According to HSE06, the trigonal BaF6MgNi (10-11) surface [P-31c, #163] (terminated by F over Ba, from the bulk band edges) has an ionization energy of 7.46 eV. According to r2SCAN, the arsenic-vacancy pair (As_Si–Vac_Si) in zincblende Si0.5Ge0.5 (an ordered alloy) (remark: As_Si–v_Si(-2) can rearrange into a lower defect) has a binding energy (positive if they attract) (As_Si(+1) + v_Si(-3) → As_Si–v_Si(-2)) of 1.03 eV. At the r2SCAN with HSE06 band edges level, a nitrogen vacancy defect in triclinic CrN3Sr2 [P-1, #2] (site 2i at 0.4 0.84 0.91) shows a transition level above valence band (+1/0) of 1.26 eV and a transition level below conduction band (+1/0) of 0.70 eV. At the r2SCAN+rVV10 with HSE06 band edges level, a gallium vacancy defect in monoclinic Ga2S2Te [Cc, #9] (site 4a at 0 0.07 0, in the growth that favours it most) (remark: further charges may be stable) shows a formation energy with Fermi level at valence band top (charge +1) of 1.63 eV, a formation energy with Fermi level at valence band top (charge 0) of 2.21 eV, a formation energy with Fermi level at valence band top (charge -1) of 3.15 eV, a formation energy with Fermi level at valence band top (charge -2) of 4.65 eV and a formation energy with Fermi level at valence band top (charge -3) of 6.58 eV. According to HSE06, the boron-vacancy pair (B_C–Vac_C) in 3C-silicon carbide has a binding energy (positive if they attract) (Fermi level at the valence band's top) of 0.31 eV, a binding energy (positive if they attract) (Fermi level at mid-gap) of 1.15 eV, a binding energy (positive if they attract) (Fermi level at the conduction band's bottom) of 0.64 eV and a binding energy (positive if they attract) (between neutral defects) of 2.02 eV. At the r2SCAN level, a neutral nitrogen vacancy defect in gallium nitride (N-rich) shows a defect formation energy of 4.03 eV. At the r2SCAN level, the tetragonal TiZn3Zr2 (100) surface [P4/mmm, #123] (terminated by a half-occupied layer of Zn over Zr2Ti) shows a work function of 4.09 eV. According to r2SCAN, the orthorhombic AuCaIn (100) surface [Pnma, #62] (terminated by Ca over Ca and, on the other side, terminated by In over Au) has a mean surface energy of 0.92 J/m² and a mean tensile surface stress averaged over directions of 0.1 N/m. At the r2SCAN+rVV10 level, the monoclinic lithium hydrogen sulfate (100) surface [P21/c, #14] (terminated by H over O and S) shows a cleavage energy of 38.0 meV/Å², an empty surface states below conduction bottom of 0.40 eV and a tensile surface stress averaged over directions of 0.2 N/m. According to r2SCAN, the monoclinic silver titanate (31-1) surface [C2/c, #15] (terminated by a half-occupied layer of O over a half-occupied layer of O and Ag, from the bulk band edges) has an electron affinity of 4.59 eV. At the r2SCAN level, a neutral indium vacancy defect in orthorhombic BaIn3MgRh [Pmma, #51] (site 2f at 0.25 0.5 0.05, In-rich) shows a unrelaxed formation energy of 1.72 eV and a change of net moment of 0.0 μB. According to r2SCAN+rVV10, Mn3PtTe8 [R-3m] has an exfoliation energy of 23.0 meV/Å², an exfoliation energy of 100 meV/atom, an exfoliation energy from a better stacking of 25.1 meV/Å², a layer states at Fermi level of 0.38 per eV per atom and a layer work function of 4.83 eV.